{"compound": "Hf2ZrN4", "space_group": "Cmcm", "method": "r²SCAN", "net magnetization [μB per atom]": 0.0}
{"compound": "HfPtGe", "space_group": "Pnma", "system": "no spin", "method": "r²SCAN", "average volume per atom [Å3/atom]": 17}
{"compound": "CrRh4", "space_group": "I4/m", "method": "r²SCAN", "crystallographic density Dx [g cm⁻³]": 11.29, "energy relative to competing phases [meV per atom]": 36, "E_coh [eV/atom]": 5.14, "DOS at EF [per eV per atom]": 0.90}
{"compound": "ThWB4", "space_group": "Cmmm", "method": "r²SCAN", "E_f [eV/atom]": -0.6}
{"compound": "Rb2Mg2S3", "space_group": "C2/m", "method": "AFQMC on cohesion (against r2SCAN+rVV10)", "AFQMC correction to E_coh [eV/atom]": -0.10}
{"compound": "Ba2CaSi4B2O14", "space_group": "I-42m", "method": "r²SCAN", "G [GPa]": 48, "modulus of elasticity [GPa]": 122}
{"compound": "Ag2HgGeSe4", "space_group": "I-42m", "method": "HSE06", "calculated smallest direct band-gap energy Eg,dir [eV]": 0.49}
{"compound": "MnRuAl2", "space_group": "P4/mmm", "method": "r²SCAN", "K0 [GPa]": 165}
{"compound": "Cd3MnS4", "space_group": "P-43m", "method": "HSE06", "E_f [eV/atom]": -0.9}
{"compound": "Y2ScFeGe3", "space_group": "C2/m", "method": "r²SCAN", "maximum local moment m_max [Bohr magnetons]": 2.53, "Js [T]": 0.00, "absolute spin polarisation at the Fermi level [%]": 0.00, "energy gain of the FM state over the most stable alternative spin configuration [meV per magnetic atom]": -89}
{"compound": "Ce2Rh4Pt2B", "space_group": "I4/mmm", "method": "r²SCAN", "average volume per atom [Å3/atom]": 16}
{"compound": "B2 RuGa", "space_group": "Pm-3m", "system": "(221) surface", "method": "r²SCAN", "workfunction [eV]": 4.8}